Calculated properties

NH2/NH-terminated β-Si3N4(0001) (6.0 NH2 nm⁻², 6.0 NH nm⁻²), reaction N-SiH2(NHtBu)* + NH3 → N-SiH2(NH2)* + tBuNH2 (co-reactant's ligand exchange; following N-H* + SiH2(NHtBu)2 → N-SiH2(NHtBu)* + tBuNH2; the grafted Si is bonded to one NH of the surface), surface supercell of 1.50 nm²
functional: transition-state theory on r2SCAN+rVV10
remark: this method missed its lab check on barriers
common logarithm of the barrier-crossing frequency per free site, in s⁻¹, from the gas at 1 Torr and 100 °C: -11.9
common logarithm of the barrier-crossing frequency per free site, in s⁻¹, from the gas at 1 Torr and 200 °C: -9.0
common logarithm of the barrier-crossing frequency per free site, in s⁻¹, from the gas at 1 Torr and 300 °C: -7.2
common logarithm of the barrier-crossing frequency per free site, in s⁻¹, from the gas at 1 Torr and 400 °C: -5.8
log₁₀ of the first-order rate constant for reaction from the adsorbed state, in s⁻¹, at 100 °C: -6.3
log₁₀ of the first-order rate constant for reaction from the adsorbed state, in s⁻¹, at 200 °C: -2.6

α-cristobalite SiO2(101) with 4.9 single silanols per nm², reaction O-SiMe3* + SiCl4 → O-SiCl3* + SiMe3Cl (inhibitor's displacement; following O-H* + SiMe3(NMe2) → O-SiMe3* + HNMe2; the grafted Si is bonded to one O of the surface), 1.63 nm² cell
functional: transition-state theory on rev-vdW-DF2//r2SCAN+rVV10
remark: not checked against measurements
common logarithm of the barrier-crossing frequency per free site, in s⁻¹, from the gas at 1 Torr and 100 °C: -34.1
common logarithm of the barrier-crossing frequency per free site, in s⁻¹, from the gas at 1 Torr and 200 °C: -27.0
common logarithm of the barrier-crossing frequency per free site, in s⁻¹, from the gas at 1 Torr and 300 °C: -22.4
common logarithm of the barrier-crossing frequency per free site, in s⁻¹, from the gas at 1 Torr and 400 °C: -19.1
log₁₀ of the first-order rate constant for reaction from the adsorbed state, in s⁻¹, at 100 °C: -27.4
log₁₀ of the first-order rate constant for reaction from the adsorbed state, in s⁻¹, at 200 °C: -19.5

H/Ge(110) at a coverage of one H on every top-layer Ge atom, etch step (*Ge)(*GeH)2GeH + HF(g) → (*Ge)(*GeH)GeHF + *GeH2 (HF breaking the Ge-Ge chain bond), in-plane cell area of 1.36 nm²
functional: transition-state theory on r2SCAN+rVV10
remark: this method missed its lab check on barriers
log10 of the elementary-step rate per free surface site in s⁻¹ from the gas at p = 1 Torr and T = 25 °C: -25.0
log10 of the elementary-step rate per free surface site in s⁻¹ from the gas at p = 1 Torr and T = 250 °C: -12.9
log10 of the elementary-step rate per free surface site in s⁻¹ from the gas at p = 1 Torr and T = 600 °C: -6.3
base-10 logarithm of the first-order rate constant in s⁻¹ for reaction of the adsorbed reactant at 25 °C: -18.6

Si0.5Ge0.5(100)-(2×1), with one H on each dimer atom, etch step (*Ge)2(*GeH)SiF + HF(g) → (*Ge)(*GeH)SiF2 + *GeH (HF breaking the Si-Ge back bond), at the Si that starts bonded to F at 1.61, Ge at 2.38, Ge at 2.39 and Ge at 2.45 Å, whose 2.39 Å bond breaks, 1.22 nm² cell
functional: transition-state theory on r2SCAN+rVV10
remark: this method missed its lab check on barriers; one random arrangement of the alloy
log10 of the elementary-step rate per free surface site in s⁻¹ from the gas at p = 1 Torr and T = 25 °C: -14.5
log10 of the elementary-step rate per free surface site in s⁻¹ from the gas at p = 1 Torr and T = 250 °C: -7.0
log10 of the elementary-step rate per free surface site in s⁻¹ from the gas at p = 1 Torr and T = 600 °C: -2.9
base-10 logarithm of the first-order rate constant in s⁻¹ for reaction of the adsorbed reactant at 25 °C: -10.9
base-10 logarithm of the first-order rate constant in s⁻¹ for reaction of the adsorbed reactant at 250 °C: -1.0
base-10 logarithm of the first-order rate constant in s⁻¹ for reaction of the adsorbed reactant at 600 °C: 4.2

otherwise H-covered 4H-SiC(000-1) with bilayer steps, reaction GeH4(g) → GeH3* + H* (dissociative adsorption) at two neighbouring atoms of a step's edge (bare Si and bare Si), 2.62 nm² cell
functional: transition-state theory on ωB97M-V//r2SCAN+rVV10
remark: r2SCAN+rVV10 missed its lab check on barriers; a barrierless path may exist; a spin crossing wasn't calculated; a structure isn't fully relaxed; its electronic state is in doubt
common logarithm of the barrier-crossing frequency per free site, in s⁻¹, from the gas at 1 Torr and 1100 °C: 3.7
common logarithm of the barrier-crossing frequency per free site, in s⁻¹, from the gas at 1 Torr and 1350 °C: 3.8
common logarithm of the barrier-crossing frequency per free site, in s⁻¹, from the gas at 1 Torr and 1600 °C: 3.8

Si(111):F with one F per top Si, etch step (*Si)3Si• + NF3(g) → (*Si)3SiF + NF2(g) (the dangling bond taking F from NF3), cell area 1.15 nm²
functional: transition-state theory on HSE06-D3(BJ)//r2SCAN+rVV10 with a ωB97M-V cluster correction
remark: r2SCAN+rVV10 missed its lab check on barriers; semilocal DFT tends to lower or remove radicals' barriers
log10 of the gas-surface reaction rate per open site in s⁻¹ at 1 Torr and 25 °C, gas phase as the initial state: -2.2
log10 of the gas-surface reaction rate per open site in s⁻¹ at 1 Torr and 250 °C, gas phase as the initial state: 0.0
log10 of the gas-surface reaction rate per open site in s⁻¹ at 1 Torr and 600 °C, gas phase as the initial state: 1.4
log10 of the first-order rate constant in s⁻¹ for reaction of the adsorbed reactant at 25 °C: 6.7

bare bixbyite In2O3(111), etch step CH3Cl(g) → CH3 (on 1 O) + Cl (on 2 In) (CH3Cl breaking its C-Cl bond), 1.78 nm² cell
functional: transition-state theory on r2SCAN+rVV10
remark: not checked against measurements
log10 of the elementary-step rate per free surface site in s⁻¹ from the gas at p = 1 Torr and T = 250 °C: -5.3
log10 of the elementary-step rate per free surface site in s⁻¹ from the gas at p = 1 Torr and T = 600 °C: -2.2
base-10 logarithm of the first-order rate constant in s⁻¹ for reaction of the adsorbed reactant at 25 °C: -13.5
base-10 logarithm of the first-order rate constant in s⁻¹ for reaction of the adsorbed reactant at 250 °C: -2.4
base-10 logarithm of the first-order rate constant in s⁻¹ for reaction of the adsorbed reactant at 600 °C: 3.5

amorphous InGaZnO4 with 6.9 OH/nm², reaction O-AlMe2* + H2O → O-AlMe(OH)* + CH4 (co-reactant's ligand exchange; following O-H* + AlMe3 → O-AlMe2* + CH4; the grafted Al is bonded to one O and one OH of the surface), surface supercell of 1.16 nm²
functional: transition-state theory on rev-vdW-DF2//r2SCAN+rVV10
remark: r2SCAN+rVV10 missed its lab check on barriers; one patch of a glass that a learned potential made; other bonds change too; the barrier may be largely the molecule's release from another site
common logarithm of the barrier-crossing frequency per free site, in s⁻¹, from the gas at 1 Torr and 100 °C: 0.5
common logarithm of the barrier-crossing frequency per free site, in s⁻¹, from the gas at 1 Torr and 200 °C: 0.6
common logarithm of the barrier-crossing frequency per free site, in s⁻¹, from the gas at 1 Torr and 300 °C: 0.7
common logarithm of the barrier-crossing frequency per free site, in s⁻¹, from the gas at 1 Torr and 400 °C: 0.8
log₁₀ of the first-order rate constant for reaction from the adsorbed state, in s⁻¹, at 100 °C: 2.3
log₁₀ of the first-order rate constant for reaction from the adsorbed state, in s⁻¹, at 200 °C: 4.4

β-ZrF4(100) with one added ZrF4 unit, ligand transfer F* + SiHCl(CH3)2 → Cl* + SiHF(CH3)2, which hands Cl to the added Zr atom (originally bonded to 6 F), 1.54 nm² cell
functional: transition-state theory on rev-vdW-DF2//r2SCAN+rVV10
remark: r2SCAN+rVV10 missed its lab check on barriers; a lower path may exist
log10 of the gas-surface reaction rate per open site in s⁻¹ at 1 Torr and 150 °C, gas phase as the initial state: -2.4
log10 of the gas-surface reaction rate per open site in s⁻¹ at 1 Torr and 250 °C, gas phase as the initial state: -2.0
log10 of the gas-surface reaction rate per open site in s⁻¹ at 1 Torr and 350 °C, gas phase as the initial state: -1.7
log10 of the first-order rate constant in s⁻¹ for reaction of the adsorbed reactant at 150 °C: 4.1
log10 of the first-order rate constant in s⁻¹ for reaction of the adsorbed reactant at 250 °C: 5.6
log10 of the first-order rate constant in s⁻¹ for reaction of the adsorbed reactant at 350 °C: 6.6